Computed values

monoclinic Ba4Pd2Bi5 (#10)
functional: r²SCAN+rVV10
mean Bader charge on barium atoms: 1.27 e
mean Bader charge on palladium atoms: -0.80 e
mean Bader charge on bismuth atoms: -0.70 e

cubic ordered W0.25Mo0.75 (#223)
functional: DFT-r2SCAN
mean Bader charge on tungsten atoms: -0.41 e
mean Bader charge on molybdenum atoms: 0.14 e

CaMg5Pt2 (Immm)
functional: DFT-r2SCAN
mean Bader charge on calcium atoms: 1.42 e
mean Bader charge on magnesium atoms: 1.29 e
mean Bader charge on platinum atoms: -3.93 e

β-W-type Nb3In
functional: DFT-r2SCAN
mean Bader charge on niobium atoms: 0.26 e
mean Bader charge on indium atoms: -0.79 e

NiPt3Al (Cmcm)
functional: DFT-r2SCAN
mean Bader charge on nickel atoms: 0.31 e
mean Bader charge on platinum atoms: -0.84 e
mean Bader charge on aluminum atoms: 2.21 e

orthorhombic Zr7Co2Pd2 (#44)
functional: DFT-r2SCAN
mean Bader charge on zirconium atoms: 1.10 e
mean Bader charge on cobalt atoms: -2.11 e
mean Bader charge on palladium atoms: -1.74 e

rhombohedral Sr3LaTa3O12 (#160)
functional: DFT-r2SCAN
mean Bader charge on strontium atoms: 1.64 e
mean Bader charge on lanthanum atoms: 2.21 e
mean Bader charge on tantalum atoms: 2.97 e
mean Bader charge on oxygen atoms: -1.34 e

tetragonal YScCuAg (#99)
functional: DFT-r2SCAN
mean Bader charge on yttrium atoms: 1.52 e
mean Bader charge on scandium atoms: 1.51 e
mean Bader charge on copper atoms: -1.56 e
mean Bader charge on silver atoms: -1.47 e

trigonal Li3CeBi2 (#164)
functional: DFT-r2SCAN
mean Bader charge on lithium atoms: 0.86 e
mean Bader charge on cerium atoms: 1.52 e
mean Bader charge on bismuth atoms: -2.05 e

monoclinic La6Rh3Cu (#11)
functional: DFT-r2SCAN
mean Bader charge on lanthanum atoms: 1.15 e
mean Bader charge on rhodium atoms: -1.85 e
mean Bader charge on copper atoms: -1.35 e

orthorhombic C4H4AgN3O2 (#29)
functional: r²SCAN+rVV10
mean Bader charge on silver atoms: 0.66 e
mean Bader charge on carbon atoms: 1.06 e
mean Bader charge on oxygen atoms: -1.27 e
mean Bader charge on nitrogen atoms: -0.98 e
mean Bader charge on hydrogen atoms: 0.15 e

orthorhombic NdMn6Sn6 (#71)
functional: DFT-r2SCAN
mean Bader charge on neodymium atoms: 1.35 e
mean Bader charge on manganese atoms: 0.30 e
mean Bader charge on tin atoms: -0.53 e

Zr2N (I41/amd)
functional: DFT-r2SCAN
mean Bader charge on zirconium atoms: 1.04 e
mean Bader charge on nitrogen atoms: -2.09 e

cubic Ca4Al6O12Te (#217)
functional: DFT-r2SCAN
mean Bader charge on calcium atoms: 1.60 e
mean Bader charge on aluminum atoms: 2.57 e
mean Bader charge on oxygen atoms: -1.69 e
mean Bader charge on tellurium atoms: -1.48 e

hexagonal Nd5Sb3 (#193)
functional: r²SCAN+rVV10
mean Bader charge on neodymium atoms: 1.09 e
mean Bader charge on antimony atoms: -1.79 e

hexagonal Pu (#194)
functional: DFT-r2SCAN
mean Bader charge on plutonium atoms: 0.00 e

orthorhombic Ca3WN4 (#62)
functional: DFT-r2SCAN
mean Bader charge on calcium atoms: 1.48 e
mean Bader charge on tungsten atoms: 2.34 e
mean Bader charge on nitrogen atoms: -1.70 e

CsCeS2 (R-3m)
functional: r²SCAN+rVV10
mean Bader charge on cesium atoms: 0.79 e
mean Bader charge on cerium atoms: 1.89 e
mean Bader charge on sulfur atoms: -1.34 e

orthorhombic Tl2GaCrF6 (#59)
functional: r²SCAN+U
mean Bader charge on thallium atoms: 0.86 e
mean Bader charge on gallium atoms: 0.93 e
mean Bader charge on chromium atoms: 2.03 e
mean Bader charge on fluorine atoms: -0.78 e

orthorhombic C5H6AgN3O2 (#43)
functional: r²SCAN+rVV10
mean Bader charge on silver atoms: 0.68 e
mean Bader charge on carbon atoms: 0.73 e
mean Bader charge on oxygen atoms: -0.89 e
mean Bader charge on nitrogen atoms: -0.98 e
mean Bader charge on hydrogen atoms: 0.06 e

Sc4C2AsS (P-6m2)
functional: DFT-r2SCAN
mean Bader charge on scandium atoms: 1.74 e
mean Bader charge on carbon atoms: -2.17 e
mean Bader charge on arsenic atoms: -1.23 e
mean Bader charge on sulfur atoms: -1.38 e

orthorhombic LiPa2Br11 (#72)
functional: r²SCAN+rVV10
mean Bader charge on lithium atoms: 0.92 e
mean Bader charge on protactinium atoms: 2.42 e
mean Bader charge on bromine atoms: -0.52 e

tetragonal K2ZnSnTe4 (#121)
functional: r²SCAN+rVV10
mean Bader charge on potassium atoms: 0.79 e
mean Bader charge on zinc atoms: 0.60 e
mean Bader charge on tin atoms: 0.81 e
mean Bader charge on tellurium atoms: -0.75 e

orthorhombic NbVAu (#42)
functional: DFT-r2SCAN
mean Bader charge on niobium atoms: 0.32 e
mean Bader charge on vanadium atoms: 0.56 e
mean Bader charge on gold atoms: -0.88 e

monoclinic FeCuSb6 (#12)
functional: DFT-r2SCAN
mean Bader charge on iron atoms: -0.08 e
mean Bader charge on copper atoms: -0.10 e
mean Bader charge on antimony atoms: 0.03 e

hexagonal SrPt6Ga4 (#187)
functional: DFT-r2SCAN
mean Bader charge on strontium atoms: 1.42 e
mean Bader charge on platinum atoms: -0.71 e
mean Bader charge on gallium atoms: 0.70 e

orthorhombic Cu5AgZn2 (#38)
functional: DFT-r2SCAN
mean Bader charge on copper atoms: -0.05 e
mean Bader charge on silver atoms: -0.27 e
mean Bader charge on zinc atoms: 0.26 e

CaTiRuO6 (P-3)
functional: DFT-r2SCAN
mean Bader charge on calcium atoms: 1.67 e
mean Bader charge on titanium atoms: 2.32 e
mean Bader charge on ruthenium atoms: 2.26 e
mean Bader charge on oxygen atoms: -1.04 e

tetragonal Mg2ZnIn (#123)
functional: DFT-r2SCAN
mean Bader charge on magnesium atoms: 1.48 e
mean Bader charge on zinc atoms: -1.81 e
mean Bader charge on indium atoms: -1.16 e

orthorhombic RhZn6 (#65)
functional: DFT-r2SCAN
mean Bader charge on rhodium atoms: -0.84 e
mean Bader charge on zinc atoms: 0.14 e

YAg2In (Fm-3m)
functional: DFT-r2SCAN
mean Bader charge on yttrium atoms: 1.65 e
mean Bader charge on silver atoms: -0.77 e
mean Bader charge on indium atoms: -0.12 e

monoclinic AgPd2F5 (#12)
functional: DFT-r2SCAN
mean Bader charge on silver atoms: 0.84 e
mean Bader charge on palladium atoms: 1.19 e
mean Bader charge on fluorine atoms: -0.64 e